Relaxed structures from a DFT study of interstitial V at the 90° Shockley partial in Si (Fd-3m)

They can include metastable forms and reference structures, such as a clean host or a free molecule. Learned potentials proposed many of the starting structures, and made any amorphous part.

The defect in the dipole's cell (Si576V, charge +1, net moment 4 μB), relaxed in r2SCAN:
577
Lattice="18.8602 -18.9094 0.0129 21.0645 18.9094 -0.0214 0 0 15.3992" pbc="T T T"
Si 19.642 -16.148 0.019
Si 21.831 -15.347 0.019
Si 15.073 -12.993 0.015
Si 21.739 -12.99 0.013
Si 17.295 -12.201 0.017
Si 23.924 -12.162 0.012
Si 10.55 -9.862 0.017
Si 17.263 -9.836 0.013
Si 23.898 -9.82 0.008
Si 19.489 -9.052 0.011
Si 19.519 -6.691 0.011
Si 26.12 -6.701 0.001
Si 8.26 -5.883 0.01
Si 15.071 -5.896 0.005
Si 21.747 -5.901 0.008
Si 28.333 -5.939 0.029
Si 28.372 -3.598 0.033
Si 15.168 -3.531 0.004
Si 21.85 -3.542 0.008
Si 3.683 -2.756 0.021
Si 17.442 -2.757 0.004
Si 24.084 -2.75 0.001
Si 17.738 -0.408 0.012
Si 1.086 0.399 0.031
Si 19.976 0.398 -0.006
Si 20.26 2.748 0.005
Si 34.016 2.714 0.013
Si 7.338 2.788 0.001
Si 13.744 2.892 0.015
Si 29.329 3.437 0.048
Si 22.509 3.545 0.006
Si 15.955 3.599 0.005
Si 36.228 3.552 0.005
Si 29.362 5.834 0.023
Si 16.02 5.933 0.005
Si 22.618 5.903 0.004
Si 31.609 6.646 0
Si 18.228 6.707 0.001
Si 24.862 6.679 0.007
Si 11.622 9.044 -0.012
Si 24.894 9.046 0.004
Si 18.253 9.054 0.003
Si 13.857 9.708 0.01
Si 20.46 9.847 -0.002
Si 27.129 9.829 0.015
Si 20.426 12.202 -0.003
Si 27.104 12.205 0.002
Si 16.04 12.922 -0.003
Si 22.634 12.995 -0.004
Si 22.54 15.353 -0.006
Si 18.193 16.166 -0.008
V 32.653 -4.481 0.109
Si 3.351 -0.397 0.082
Si 7.63 0.426 0.071
Si 13.837 12.002 0.056
Si 30.571 -2.817 0.161
Si 13.349 0.61 0.262
Si 31.142 -0.59 0.681
Si 11.135 0.614 1.254
Si 33.343 -0.59 1.661
Si 11.72 -3.424 1.805
Si 10.578 2.865 1.759
Si 16.326 -16.14 1.944
Si 18.528 -15.342 1.945
Si 18.425 -12.986 1.939
Si 25.025 -12.958 1.922
Si 13.898 -12.253 1.939
Si 20.632 -12.197 1.937
Si 13.894 -9.86 1.93
Si 20.598 -9.841 1.933
Si 27.188 -9.818 1.906
Si 16.134 -9.062 1.939
Si 29.408 -9.094 1.929
Si 9.432 -9.04 1.943
Si 22.806 -9.042 1.934
Si 29.404 -6.771 1.933
Si 16.167 -6.686 1.941
Si 22.833 -6.692 1.932
Si 9.436 -6.636 1.931
Si 18.414 -5.907 1.937
Si 25.048 -5.908 1.927
Si 11.688 -5.823 1.869
Si 25.136 -3.556 1.927
Si 4.835 -3.534 1.95
Si 18.518 -3.544 1.94
Si 33.766 -2.87 1.947
Si 20.768 -2.751 1.93
Si 14.057 -2.702 1.907
Si 21.044 -0.399 1.913
Si 27.608 -0.422 1.887
Si 23.314 0.393 1.864
Si 37.716 0.409 1.921
Si 23.62 2.742 1.919
Si 4.077 2.762 1.934
Si 16.968 2.752 1.936
Si 32.732 3.39 1.931
Si 19.193 3.545 1.932
Si 25.912 3.494 1.917
Si 6.228 3.608 1.905
Si 12.712 3.725 1.92
Si 32.721 5.805 1.921
Si 19.299 5.9 1.928
Si 25.988 5.87 1.922
Si 12.735 6.032 1.93
Si 14.954 6.72 1.935
Si 21.522 6.697 1.928
Si 8.344 6.768 1.861
Si 28.267 9.031 1.939
Si 21.558 9.056 1.927
Si 17.16 9.839 1.929
Si 23.782 9.846 1.926
Si 17.119 12.183 1.945
Si 23.757 12.211 1.925
Si 19.312 12.984 1.923
Si 25.981 13.009 1.927
Si 19.23 15.334 1.936
Si 21.411 16.146 1.923
Si 21.087 18.504 1.928
Si 31.599 -6.014 2.018
Si 27.35 -2.777 1.957
Si 7.059 -2.706 1.957
Si 14.53 -0.374 2.009
Si 4.481 0.415 2.001
Si 16.748 0.399 1.96
Si 30.382 2.655 2.033
Si 28.25 6.632 1.961
Si 14.967 9.046 1.962
Si 6.793 -0.34 2.107
Si 31.537 -3.642 2.173
Si 29.801 0.352 2.333
Si 11.234 -0.343 3.462
Si 34.257 0.34 3.686
Si 9.468 3.682 3.694
Si 26.09 -9.07 3.838
Si 12.777 -9.03 3.847
Si 26.094 -6.742 3.849
Si 12.793 -6.631 3.825
Si 24.072 -2.757 3.848
Si 10.66 -2.649 3.753
Si 24.29 -0.403 3.824
Si 36.568 -0.413 3.787
Si 1.106 0.407 3.849
Si 26.506 0.376 3.778
Si 33.986 2.708 3.828
Si 13.686 2.78 3.827
Si 22.523 3.541 3.845
Si 36.211 3.535 3.837
Si 22.629 5.905 3.847
Si 9.45 6.006 3.763
Si 24.876 6.685 3.844
Si 24.911 9.061 3.846
Si 27.147 12.253 3.847
Si 22.622 12.985 3.847
Si 22.527 15.341 3.847
Si 18.103 16.149 3.841
Si 19.649 -16.144 3.87
Si 21.835 -15.341 3.87
Si 15.065 -13.008 3.859
Si 21.735 -12.991 3.862
Si 17.289 -12.213 3.862
Si 23.928 -12.194 3.857
Si 10.548 -9.868 3.863
Si 23.891 -9.851 3.855
Si 17.263 -9.848 3.859
Si 19.489 -9.061 3.858
Si 19.521 -6.701 3.856
Si 28.31 -6.038 3.856
Si 15.055 -5.87 3.864
Si 21.745 -5.905 3.856
Si 8.323 -5.803 3.864
Si 28.314 -3.732 3.862
Si 34.814 -3.623 3.896
Si 15.127 -3.493 3.869
Si 21.847 -3.55 3.851
Si 8.311 -3.388 3.855
Si 3.661 -2.765 3.867
Si 17.421 -2.743 3.866
Si 3.337 -0.405 3.871
Si 17.723 -0.394 3.921
Si 13.431 0.423 3.9
Si 19.994 0.397 3.871
Si 20.272 2.748 3.854
Si 26.984 2.703 3.878
Si 7.295 2.892 3.856
Si 15.903 3.547 3.857
Si 29.356 5.826 3.917
Si 15.997 5.897 3.862
Si 31.608 6.637 3.855
Si 18.21 6.684 3.853
Si 11.642 6.769 3.85
Si 18.241 9.034 3.853
Si 11.637 9.089 3.859
Si 13.852 9.817 3.874
Si 20.448 9.836 3.852
Si 27.151 9.861 3.855
Si 13.843 12.142 3.91
Si 20.415 12.192 3.85
Si 16.02 12.948 3.873
Si 29.321 3.427 3.982
Si 30.429 -2.838 4.077
Si 7.704 0.602 4.123
Si 29.89 -0.582 4.552
Si 9.908 0.606 5.123
Si 27.679 -0.603 5.532
Si 10.445 2.85 5.627
Si 11.711 -3.435 5.739
Si 33.411 -0.425 5.719
Si 37.699 0.398 5.708
Si 8.357 6.747 5.713
Si 21.104 18.511 5.744
Si 16.301 -16.152 5.787
Si 18.509 -15.355 5.793
Si 18.414 -12.996 5.79
Si 25.023 -12.945 5.795
Si 13.942 -12.204 5.784
Si 20.623 -12.207 5.788
Si 20.588 -9.852 5.786
Si 13.916 -9.828 5.77
Si 27.193 -9.83 5.759
Si 22.796 -9.06 5.779
Si 29.398 -9.066 5.793
Si 9.43 -9.046 5.79
Si 16.152 -9.047 5.781
Si 16.182 -6.68 5.778
Si 22.817 -6.714 5.781
Si 29.396 -6.744 5.804
Si 9.435 -6.645 5.786
Si 31.598 -6.001 5.843
Si 18.426 -5.906 5.78
Si 25.027 -5.943 5.775
Si 11.682 -5.832 5.763
Si 4.821 -3.551 5.782
Si 25.084 -3.607 5.778
Si 18.531 -3.548 5.777
Si 27.291 -2.888 5.77
Si 20.78 -2.751 5.777
Si 33.702 -2.785 5.792
Si 7.029 -2.708 5.772
Si 14.018 -2.696 5.817
Si 21.062 -0.401 5.79
Si 4.32 0.409 5.823
Si 16.589 0.405 5.845
Si 23.3 0.406 5.772
Si 16.956 2.746 5.785
Si 4.08 2.773 5.783
Si 23.599 2.755 5.78
Si 19.19 3.538 5.776
Si 25.872 3.531 5.781
Si 32.86 3.513 5.787
Si 6.237 3.63 5.8
Si 12.658 3.581 5.753
Si 12.703 5.926 5.761
Si 19.297 5.896 5.777
Si 25.972 5.896 5.78
Si 32.786 5.886 5.775
Si 14.915 6.694 5.781
Si 21.524 6.688 5.773
Si 28.228 6.668 5.811
Si 14.937 9.034 5.795
Si 21.557 9.048 5.774
Si 28.259 9.052 5.787
Si 17.145 9.813 5.777
Si 23.782 9.834 5.773
Si 17.125 12.154 5.78
Si 23.752 12.199 5.769
Si 19.307 12.988 5.772
Si 25.973 12.994 5.771
Si 19.214 15.344 5.767
Si 21.403 16.148 5.767
Si 31.584 -3.681 5.907
Si 6.528 -0.374 5.883
Si 14.266 -0.336 5.946
Si 30.635 2.691 5.893
Si 31.231 0.386 6.188
Si 9.815 -0.374 7.308
Si 26.764 0.341 7.545
Si 10.41 -2.682 7.596
Si 24.445 -0.408 7.642
Si 34.518 0.376 7.605
Si 9.465 3.675 7.586
Si 9.441 5.997 7.64
Si 19.641 -16.148 7.718
Si 21.83 -15.347 7.719
Si 15.073 -12.993 7.715
Si 21.739 -12.99 7.713
Si 17.294 -12.201 7.717
Si 23.923 -12.161 7.711
Si 10.55 -9.863 7.717
Si 17.263 -9.836 7.712
Si 23.898 -9.82 7.707
Si 12.786 -9.051 7.698
Si 19.489 -9.052 7.711
Si 26.105 -9.039 7.684
Si 12.815 -6.666 7.675
Si 19.52 -6.692 7.711
Si 26.125 -6.699 7.7
Si 8.26 -5.883 7.71
Si 15.071 -5.897 7.705
Si 21.748 -5.902 7.708
Si 28.337 -5.931 7.722
Si 28.379 -3.586 7.728
Si 34.812 -3.633 7.687
Si 8.187 -3.51 7.698
Si 15.169 -3.531 7.703
Si 21.848 -3.543 7.707
Si 3.679 -2.756 7.72
Si 17.443 -2.759 7.703
Si 24.08 -2.751 7.698
Si 17.739 -0.41 7.711
Si 36.726 -0.408 7.664
Si 1.083 0.398 7.731
Si 19.977 0.398 7.694
Si 20.26 2.747 7.705
Si 27.022 2.7 7.669
Si 34.017 2.711 7.715
Si 7.34 2.79 7.7
Si 13.745 2.893 7.714
Si 29.329 3.44 7.748
Si 22.509 3.544 7.705
Si 15.953 3.604 7.705
Si 36.227 3.552 7.705
Si 29.361 5.835 7.722
Si 16.016 5.94 7.706
Si 22.618 5.903 7.703
Si 31.61 6.645 7.7
Si 11.646 6.738 7.68
Si 18.227 6.709 7.702
Si 24.862 6.679 7.707
Si 24.894 9.046 7.703
Si 11.643 9.06 7.688
Si 18.25 9.055 7.704
Si 13.848 9.822 7.721
Si 20.457 9.849 7.698
Si 27.129 9.83 7.714
Si 20.425 12.204 7.696
Si 27.104 12.205 7.701
Si 16.02 12.942 7.69
Si 22.632 12.996 7.695
Si 22.535 15.354 7.693
Si 18.106 16.137 7.69
Si 3.349 -0.397 7.781
Si 7.631 0.428 7.771
Si 13.828 12.155 7.755
Si 30.589 -2.843 7.851
Si 13.349 0.611 7.961
Si 31.135 -0.603 8.368
Si 11.136 0.615 8.953
Si 33.339 -0.601 9.364
Si 11.721 -3.425 9.505
Si 10.578 2.866 9.458
Si 16.325 -16.143 9.642
Si 18.526 -15.343 9.644
Si 18.424 -12.987 9.638
Si 25.024 -12.96 9.622
Si 13.898 -12.253 9.638
Si 20.631 -12.197 9.636
Si 13.894 -9.861 9.63
Si 20.598 -9.841 9.633
Si 27.185 -9.821 9.605
Si 16.134 -9.062 9.639
Si 29.403 -9.099 9.622
Si 9.432 -9.04 9.643
Si 22.806 -9.042 9.633
Si 29.398 -6.779 9.63
Si 16.168 -6.686 9.641
Si 22.834 -6.692 9.632
Si 9.436 -6.636 9.63
Si 18.415 -5.908 9.637
Si 25.05 -5.909 9.626
Si 11.688 -5.824 9.569
Si 25.13 -3.557 9.624
Si 4.835 -3.534 9.647
Si 18.518 -3.544 9.64
Si 33.75 -2.89 9.627
Si 20.769 -2.751 9.63
Si 27.342 -2.78 9.647
Si 14.058 -2.702 9.607
Si 21.043 -0.4 9.613
Si 27.605 -0.423 9.586
Si 23.313 0.392 9.565
Si 37.71 0.406 9.615
Si 16.969 2.75 9.631
Si 23.619 2.741 9.619
Si 4.076 2.761 9.633
Si 32.733 3.388 9.632
Si 19.193 3.546 9.632
Si 25.912 3.494 9.617
Si 6.227 3.607 9.604
Si 12.712 3.727 9.619
Si 32.722 5.804 9.622
Si 19.299 5.901 9.628
Si 25.988 5.87 9.622
Si 12.735 6.035 9.627
Si 14.95 6.737 9.632
Si 21.522 6.697 9.627
Si 8.342 6.766 9.56
Si 28.267 9.032 9.638
Si 14.955 9.066 9.641
Si 21.557 9.057 9.625
Si 17.154 9.846 9.628
Si 23.782 9.846 9.625
Si 17.123 12.188 9.623
Si 23.757 12.211 9.623
Si 19.312 12.99 9.622
Si 25.98 13.009 9.626
Si 19.21 15.34 9.616
Si 21.396 16.145 9.617
Si 21.081 18.503 9.627
Si 31.59 -6.017 9.717
Si 7.059 -2.706 9.655
Si 14.53 -0.375 9.707
Si 4.481 0.415 9.7
Si 16.748 0.397 9.658
Si 30.383 2.656 9.731
Si 28.25 6.633 9.661
Si 31.583 -3.694 9.765
Si 6.793 -0.339 9.806
Si 29.801 0.352 10.02
Si 11.234 -0.343 11.16
Si 34.251 0.334 11.382
Si 9.469 3.681 11.393
Si 26.089 -9.071 11.537
Si 12.777 -9.031 11.547
Si 12.793 -6.631 11.524
Si 24.074 -2.757 11.548
Si 10.66 -2.65 11.453
Si 24.29 -0.403 11.524
Si 36.565 -0.413 11.485
Si 1.106 0.407 11.544
Si 26.506 0.374 11.477
Si 33.985 2.703 11.531
Si 13.686 2.779 11.524
Si 22.523 3.541 11.544
Si 36.209 3.533 11.536
Si 15.999 5.891 11.547
Si 22.629 5.905 11.546
Si 9.45 6.006 11.462
Si 24.875 6.685 11.544
Si 11.643 6.769 11.548
Si 18.24 9.039 11.548
Si 24.911 9.061 11.545
Si 20.416 12.192 11.545
Si 27.147 12.253 11.547
Si 22.623 12.985 11.546
Si 22.525 15.341 11.537
Si 18.104 16.151 11.538
Si 19.649 -16.144 11.569
Si 21.835 -15.341 11.57
Si 15.064 -13.01 11.558
Si 21.735 -12.991 11.562
Si 17.289 -12.213 11.561
Si 23.927 -12.194 11.556
Si 10.548 -9.869 11.563
Si 23.889 -9.851 11.555
Si 17.263 -9.849 11.559
Si 19.488 -9.061 11.558
Si 19.521 -6.701 11.556
Si 26.093 -6.743 11.551
Si 28.31 -6.042 11.553
Si 15.055 -5.87 11.563
Si 21.745 -5.905 11.555
Si 8.323 -5.803 11.564
Si 28.304 -3.736 11.554
Si 21.848 -3.55 11.552
Si 34.812 -3.612 11.58
Si 15.128 -3.493 11.568
Si 8.311 -3.388 11.553
Si 3.659 -2.765 11.563
Si 30.422 -2.835 11.648
Si 17.421 -2.744 11.565
Si 3.337 -0.405 11.569
Si 17.723 -0.395 11.62
Si 13.431 0.422 11.599
Si 19.994 0.396 11.572
Si 20.272 2.748 11.553
Si 26.983 2.702 11.577
Si 7.295 2.892 11.555
Si 15.905 3.542 11.551
Si 29.355 5.826 11.616
Si 31.608 6.637 11.554
Si 18.209 6.687 11.551
Si 11.637 9.089 11.553
Si 13.853 9.815 11.573
Si 20.448 9.837 11.55
Si 27.151 9.861 11.555
Si 13.852 12.142 11.605
Si 16.025 12.96 11.553
Si 29.319 3.427 11.679
Si 7.704 0.602 11.822
Si 29.896 -0.593 12.234
Si 9.907 0.605 12.822
Si 27.684 -0.609 13.226
Si 10.445 2.848 13.326
Si 11.71 -3.435 13.438
Si 33.406 -0.428 13.419
Si 37.704 0.402 13.398
Si 8.357 6.746 13.412
Si 19.233 15.339 13.446
Si 21.108 18.512 13.442
Si 16.302 -16.149 13.485
Si 18.511 -15.354 13.492
Si 18.414 -12.996 13.49
Si 25.023 -12.945 13.495
Si 13.941 -12.205 13.483
Si 20.624 -12.207 13.488
Si 20.588 -9.852 13.486
Si 13.916 -9.83 13.47
Si 27.191 -9.83 13.458
Si 22.796 -9.06 13.479
Si 29.399 -9.07 13.487
Si 9.43 -9.046 13.489
Si 16.151 -9.048 13.481
Si 16.181 -6.681 13.477
Si 22.816 -6.714 13.481
Si 29.389 -6.745 13.511
Si 9.434 -6.645 13.485
Si 31.597 -6.017 13.536
Si 18.426 -5.906 13.48
Si 25.027 -5.942 13.475
Si 11.682 -5.832 13.463
Si 4.82 -3.551 13.48
Si 25.087 -3.607 13.479
Si 31.509 -3.634 13.507
Si 18.531 -3.548 13.478
Si 27.297 -2.892 13.468
Si 20.781 -2.751 13.478
Si 33.696 -2.792 13.485
Si 7.029 -2.709 13.47
Si 14.018 -2.696 13.517
Si 21.062 -0.401 13.49
Si 4.319 0.408 13.521
Si 16.589 0.404 13.544
Si 23.3 0.405 13.472
Si 16.956 2.746 13.481
Si 4.08 2.773 13.482
Si 23.599 2.755 13.48
Si 19.19 3.538 13.475
Si 25.872 3.53 13.481
Si 32.857 3.511 13.485
Si 6.237 3.629 13.499
Si 12.658 3.578 13.451
Si 12.703 5.922 13.456
Si 19.297 5.896 13.474
Si 25.972 5.896 13.48
Si 32.784 5.885 13.475
Si 14.922 6.668 13.471
Si 21.524 6.688 13.472
Si 28.228 6.667 13.51
Si 14.954 9.003 13.468
Si 21.558 9.048 13.472
Si 28.258 9.052 13.487
Si 17.149 9.816 13.476
Si 23.782 9.834 13.472
Si 17.12 12.162 13.461
Si 23.752 12.199 13.468
Si 19.311 12.984 13.472
Si 25.973 12.994 13.47
Si 21.417 16.15 13.463
Si 6.527 -0.375 13.582
Si 14.266 -0.336 13.645
Si 30.631 2.687 13.589
Si 31.227 0.379 13.881
Si 9.814 -0.374 15.008
Si 26.77 0.338 15.242
Si 10.409 -2.682 15.295
Si 24.449 -0.408 15.34
Si 34.52 0.379 15.296
Si 9.463 3.67 15.286
Si 9.437 5.991 15.339
Si 12.786 -9.051 15.397
Si 26.106 -9.04 15.385
Si 12.815 -6.666 15.374
Si 34.921 -3.588 15.38
Si 8.186 -3.51 15.398
Si 36.734 -0.387 15.361
Si 27.022 2.698 15.367
Si 11.643 6.723 15.379
